According to DFT-r2SCAN, LiPtRhO$_4$ (P2$_1$/m, #11) has a shear modulus of 54 GPa and a Young's modulus of 142 GPa.

At the DFT-r2SCAN level, CsSrTaO$_4$ (Pnma, #62) shows a shear modulus of 21 GPa and a Young's modulus of 56 GPa.

At the r2SCAN+rVV10 level, K$_2$BeTiO$_4$ (Pca2$_1$, #29) shows a shear modulus of 38 GPa and a Young's modulus of 97 GPa.

According to r2SCAN+rVV10, CdInPSe (R3m, #160) has a shear modulus of 24 GPa and a Young's modulus of 63 GPa.

At the DFT-r2SCAN level, CuScTi$_2$S$_6$ (P312, #149) shows a shear modulus of 32 GPa and a Young's modulus of 83 GPa.

At the r2SCAN+U level, CrVO$_3$ (R32, #155) shows a shear modulus of 56 GPa and a Young's modulus of 155 GPa.

At the DFT-r2SCAN level, Zr$_7$Sn$_{15}$TaMoO$_{48}$ (P1, #1) shows a shear modulus of 99 GPa and a Young's modulus of 255 GPa.

At the r2SCAN+rVV10 level, BaSrSi2N4 (Cmc21) shows a shear modulus of 37 GPa and a Young's modulus of 99 GPa.

According to DFT-r2SCAN, Al$_3$TiMo$_6$N$_{12}$ (P312, #149) has a shear modulus of 192 GPa and a Young's modulus of 470 GPa.

At the DFT-r2SCAN level, La$_2$TiN$_3$ (C2/c, #15) shows a shear modulus of 59 GPa and a Young's modulus of 154 GPa.

According to r2SCAN+rVV10, NaAlGe (P4/nmm, #129) has a shear modulus of 27 GPa and a Young's modulus of 68 GPa.

At the DFT-r2SCAN level, CrTi5N6 (C2/m) shows a shear modulus of 198 GPa and a Young's modulus of 484 GPa.

According to r2SCAN+rVV10, WB2S4 (P3m1) has a shear modulus of 45 GPa and a Young's modulus of 107 GPa.

According to DFT-r2SCAN, KTa2S4 (Pmmn) has a shear modulus of 30 GPa and a Young's modulus of 77 GPa.

According to r2SCAN+rVV10, La$_7$Ni$_4$Sb$_3$Te$_6$ (P31m, #157) has a shear modulus of 21 GPa and a Young's modulus of 55 GPa.

At the DFT-r2SCAN level, Zr$_5$Pd$_6$Sn$_9$ (P222$_1$, #17) shows a shear modulus of 52 GPa and a Young's modulus of 135 GPa.

At the r2SCAN+U level, Ni$_5$V$_2$O$_8$ (Immm, #71) shows a shear modulus of 91 GPa and a Young's modulus of 235 GPa.

According to DFT-r2SCAN, Bi2Te3O12 (C2/c) has a shear modulus of 61 GPa and a Young's modulus of 148 GPa.

At the DFT-r2SCAN level, LiTi$_2$SiO$_2$ (P6$_3$/mmc, #194) shows a shear modulus of 96 GPa and a Young's modulus of 237 GPa.

According to DFT-r2SCAN, SiC3 (I-42d) has a shear modulus of 283 GPa and a Young's modulus of 647 GPa.

According to DFT-r2SCAN, Sr$_2$FeCrO$_8$ (P$\bar{1}$, #2) has a shear modulus of 28 GPa and a Young's modulus of 73 GPa.

At the DFT-r2SCAN level, Cu$_2$SiS$_3$ (Cmc2$_1$, #36) shows a shear modulus of 37 GPa and a Young's modulus of 99 GPa.

At the DFT-r2SCAN level, Ti$_4$Mo$_2$Tc$_3$ (P$\bar{3}$m1, #164) shows a shear modulus of 86 GPa and a Young's modulus of 227 GPa.

According to DFT-r2SCAN, KHg$_4$Ga$_5$S$_{12}$ (P1, #1) has a shear modulus of 18 GPa and a Young's modulus of 46 GPa.

At the r2SCAN+rVV10 level, BeP$_2$ (I4$_1$/amd, #141) shows a shear modulus of 78 GPa and a Young's modulus of 186 GPa.

According to DFT-r2SCAN, Na2Sr4(O2)5 (P-1) has a shear modulus of 28 GPa and a Young's modulus of 73 GPa.

At the DFT-PBEsol level, Tc3H (P63/mmc) shows a shear modulus of 184 GPa and a Young's modulus of 464 GPa.

According to DFT-r2SCAN, NiRu2Al3 (Cmmm) has a shear modulus of 127 GPa and a Young's modulus of 317 GPa.

According to DFT-r2SCAN, TaWMoAl (Pmmm, #47) has a shear modulus of 123 GPa and a Young's modulus of 313 GPa.

According to DFT-r2SCAN, Sc$_3$Ni$_8$Pt (R3m, #160) has a shear modulus of 80 GPa and a Young's modulus of 208 GPa.

According to DFT-r2SCAN, AuSb$_2$ (Pa$\bar{3}$, #205) has a shear modulus of 30 GPa and a Young's modulus of 79 GPa.

According to DFT-r2SCAN, BiZnAsO$_6$ (P$\bar{3}$1c, #163) has a shear modulus of 91 GPa and a Young's modulus of 231 GPa.